First-principles data

When Fr2NaInCl6 [Fm-3m] (compare: mixture) is calculated with LDA against the same mixture relaxed again, the LDA energy relative to the mixture of competing phases is -25 meV atom⁻¹.

We ran DFT-r2SCAN on Mg2MnAl3 [Cmcm] and found that its shear modulus G is 57 GPa and its Young's modulus E is 134 GPa.

When Pt2MoO7 (010) [P21/c] is calculated with DFT-r2SCAN, the surface formation energy is 0.56 J m-2.

We ran DFT-r2SCAN on Li10Rh2H7 [P-3m1] and found that its density of states at the Fermi energy is 0.156 per eV per atom.

We ran DFT-r2SCAN on Fe4Ge3Si [R3] and found that its ρ is 7.90 g/cm^3, its formation energy with respect to competing phases is 163 meV atom⁻¹, its cohesive energy (E_coh) is 4.33 eV atom⁻¹ and its density of states at the Fermi energy is 0.34 per eV per atom.

We ran DFT-r2SCAN on Sc3O5 [P1] and found that its cell volume per atom is 12.1 Å³ per atom.

When La3TiO6 [P21/c] is calculated with r²SCAN+U (remark: the magnetic order is undecided), the net spin moment is 0.10 μB per atom.

When Ru2TeO6 [P42/mnm] is calculated with DFT-HSE06, the calculated band gap E_g is 1.37 eV.

When CrHfO5 [I212121] is calculated with r²SCAN+rVV10, the cell volume per atom is 15.0 Å³ per atom.

We ran DFT-r2SCAN on Sc2InN3 [C2/m] and found that its cell volume per atom is 11.8 Å³ per atom.

We ran DFT-r2SCAN on Fe3Zn (311) [Fm-3m] and found that its work function Φ is 3.97 eV.

We ran DFT-r2SCAN on V2Si3C3H2S4 [P3m1] and found that its formation energy from the elements is -0.55 eV atom⁻¹.

We ran DFT-r2SCAN on La3Pd3Ge [Imm2] and found that its shear modulus G is 18 GPa and its Young's modulus E is 50 GPa.

When MgSb2SiTe6 [P-1] is calculated with r²SCAN+rVV10, the ρ is 5.65 g/cm^3, the formation energy with respect to competing phases is 35 meV atom⁻¹, the cohesive energy (E_coh) is 3.00 eV atom⁻¹ and the density of states at the Fermi energy is 0.35 per eV per atom.

When SrCa3Ni2Ir2O12 [Pnn2] is calculated with DFT-r2SCAN, the ρ is 6.51 g/cm^3, the formation energy with respect to competing phases is 17 meV atom⁻¹ and the cohesive energy (E_coh) is 5.21 eV atom⁻¹.

We ran r²SCAN+rVV10 on BiZn2RhO5 [Cmcm] and found that its cell volume per atom is 11.2 Å³ per atom.